tetragonal CoIr4Ru4 [I4/mmm, no. 139] was studied in DFT (r2SCAN), where its DOS within ~0.4 eV of E_F equals 0.951 states/eV per atom.

Al substituting for Pt (next to 11 Pt and 1 Rh) in tetragonal Pt8Rh [I4/mmm, no. 139] (1 in 24) was studied in DFT-PBEsol, where its DOS within ~0.4 eV of E_F equals 1.359 states/eV per atom.

Nb7Au [P4/mmm] was studied in rMS-RPBEl, where its DOS within ~0.4 eV of E_F equals 0.881 states/eV per atom.

Tl substituting for In in tetragonal In4PdZn [P4/mmm, no. 123] (1 in 16) was studied in optB88-vdW, where its DOS within ~0.4 eV of E_F equals 0.346 states/eV per atom.

A neutral Ti monovacancy (site 3 of 4) in monoclinic CN6Ti7 [C2/m, no. 12] (42-atom cell) was studied in hybrid DFT (HSE06), where its DOS within ~0.4 eV of E_F equals 0.247 states/eV per atom.

Within DFT-PBEsol, Hf substituting for In in NaCl-type InP (25% Hf) is found to have a DOS within ~0.4 eV of E_F of 0.289 states/eV per atom.

A neutral Rh-on-Nb antisite in cubic MoNbRhTa [F-43m, no. 216] (32-atom cell) was studied in AM05, where its DOS within ~0.4 eV of E_F equals 0.828 states/eV per atom.

Within DFT-PBEsol, K substituting for Sr in hexagonal SrZn5 [P6/mmm, no. 191] (1 in 6) is found to have a DOS within ~0.4 eV of E_F of 0.383 states/eV per atom.

Within DFT (r2SCAN), a neutral Au-on-Nb antisite (site 3 of 6) in orthorhombic Au3Nb13 [Pmmm, no. 47] (32-atom cell) is found to have a DOS within ~0.4 eV of E_F of 0.957 states/eV per atom.

Within hybrid DFT (HSE06), W3SnS7Se [P3m1] is found to have a DOS within ~0.4 eV of E_F of 0.023 states/eV per atom.

Within rVV10, S substituting for Te (site 1 of 3) in monoclinic HfTe3 [P2_1/m, no. 11] (1 in 24) is found to have a DOS within ~0.4 eV of E_F of 0.334 states/eV per atom.

monoclinic CoFe3Li4O8 [C2/m, no. 12] was studied in TM, where its DOS within ~0.4 eV of E_F equals 0.124 states/eV per atom, its spin polarisation near the Fermi level equals -90.87 % and its maximum site-projected spin moment equals 1.005 μ_B.

Within DFT (r2SCAN), a neutral Ge monovacancy (10-fold site) in orthorhombic Ge5La [Immm, no. 71] (24-atom cell) is found to have a DOS within ~0.4 eV of E_F of 0.363 states/eV per atom.

Within r²SCAN+SOC, W substituting for Mo (site 2 of 3) in tetragonal Ir4Mo5Rh [P4/mmm, no. 123] (20% W) is found to have a DOS within ~0.4 eV of E_F of 0.559 states/eV per atom.

Gd substituting for Ta (site 2 of 2) in 4Hb-TaS2 [P63/mmc] (6.25% Gd) was studied in HSE06+D3(BJ) (remark: doubtful: the cells may be in different spin or electronic states, so their differences needn't come from the stated change), where its DOS within ~0.4 eV of E_F equals 0.310 states/eV per atom, its spin polarisation near the Fermi level equals 12.05 % and its total spin magnetic moment of the cell equals 5.835 μ_B.

Within r²SCAN+D4, trigonal Ag7Au2 [P-31m, no. 162] is found to have a DOS within ~0.4 eV of E_F of 0.242 states/eV per atom.

A neutral C-on-S antisite in Y2CS [R-3m] (28-atom cell) was studied in DFT-PBEsol, where its DOS within ~0.4 eV of E_F equals 0.482 states/eV per atom.

Within hybrid DFT (HSE06), a neutral Si-on-Ge antisite (site 1 of 2) in monoclinic Co7Ge2PdSi2 [Pm, no. 6] (24-atom cell) (remark: doubtful: the cells may be in different spin or electronic states, so their differences needn't come from the stated change) is found to have a DOS within ~0.4 eV of E_F of 0.218 states/eV per atom, a spin polarisation near the Fermi level of 7.81 %, a total spin magnetic moment of the cell of 16.74 μ_B and a maximum site-projected spin moment of 1.704 μ_B.

Zr3Ti4As4 [Immm] was studied in HISS, where its DOS within ~0.4 eV of E_F equals 0.421 states/eV per atom.

Within DFT (LDA), cubic Pd3Rh [Pm-3m, no. 221] is found to have a DOS within ~0.4 eV of E_F of 1.702 states/eV per atom.

Se substituting for S (next to 4 Ni) in cubic CoNi5S8 [F-43m, no. 216] (12.5% Se) was studied in SCAN+rVV10, where its DOS within ~0.4 eV of E_F equals 0.538 states/eV per atom.

W substituting for Mo in Hf2MoZn2 [Cmmm] (1 in 7) was studied in rev-vdW-DF2, where its DOS within ~0.4 eV of E_F equals 0.762 states/eV per atom.

W substituting for Nb in MgNb2Ir2 [P4/mbm] (1 in 12) was studied in DFT (r2SCAN), where its DOS within ~0.4 eV of E_F equals 0.585 states/eV per atom.

Within r²SCAN+D3(BJ)-ATM, a neutral Si-on-vanadium antisite in tetragonal MoSiV2 [P4_2/mmc, no. 131] (32-atom cell) (remark: doubtful: the average over energy may be far from the value at the Fermi level itself, and can even change the other way) is found to have a DOS within ~0.4 eV of E_F of 0.604 states/eV per atom.